GGA-PBEsol predicts that TiMo in Cmmm has a density of states N(E) averaged over approximately EF ± 0.2 eV of 1.145 states/eV per atom and a Fermi-surface average of vF of 4.627 10⁵ m/s. r²SCAN predicts that tetragonal TaNbRu₆ in No. 123 (+1.5% uniaxial strain along [100]) has a density of states N(E) averaged over approximately EF ± 0.2 eV of 1.110 states/eV per atom and an applied uniaxial stress (σ > 0 for tension) of 3.836 GPa. LAK gives cubic Ni₃Al (trinickel aluminide) in No. 225 a density of states N(E) averaged over approximately EF ± 0.2 eV of 0.728 states/eV per atom and a Fermi-surface average of vF of 2.997 10⁵ m/s. GFN1-xTB (tight binding) gives rhombohedral Si₅C₃Ge₂ in No. 160 (-0.5% biaxial strain in the (0001) plane) a density of states N(E) averaged over approximately EF ± 0.2 eV of 0.197 states/eV per atom. GGA-PBEsol predicts that tetragonal AgInSe₂ (silver indium selenide) in No. 140 has a density of states N(E) averaged over approximately EF ± 0.2 eV of 0.029 states/eV per atom. PBE+D3(BJ) predicts that a sheet of Mo2Zr2Se3Te5 has a density of states N(E) averaged over approximately EF ± 0.2 eV of 0.679 states/eV per atom. GGA-PBE predicts that MnW2Si in Fm-3m (remark: not the ground state) has a density of states N(E) averaged over approximately EF ± 0.2 eV of 0.959 states/eV per atom, a Fermi-surface average of vF of 3.688 10⁵ m/s, a spin polarization ratio near the Fermi energy of 41.77 % and a maximum spin magnetic moment on a single atom of 1.741 μ_B. GGA-PBEsol predicts that PtNi3Cu2Al4 in P3m1 has a density of states N(E) averaged over approximately EF ± 0.2 eV of 0.512 states/eV per atom. GGA-PBE gives rhombohedral Hf₄TaC₅ in No. 166 a density of states N(E) averaged over approximately EF ± 0.2 eV of 0.207 states/eV per atom. GGA-PBE predicts that orthorhombic TiTaSi₂ in No. 25 has a density of states N(E) averaged over approximately EF ± 0.2 eV of 0.548 states/eV per atom and a Fermi-surface average of vF of 4.971 10⁵ m/s. WC predicts that rhombohedral LuYAg₆ in No. 166 has a density of states N(E) averaged over approximately EF ± 0.2 eV of 0.554 states/eV per atom. GGA-PBE predicts that tetragonal HfSiGe₂ in No. 115 has a density of states N(E) averaged over approximately EF ± 0.2 eV of 0.443 states/eV per atom and a Fermi-surface average of vF of 3.179 10⁵ m/s.